DFT results

Tin incorporated on the copper sublattice in tetragonal CuSrO2 (on 1 of 8 sublattice sites) was studied in r²SCAN+SOC, where its density of states within about 0.4 eV of the Fermi energy equals 0.122 states/eV per atom.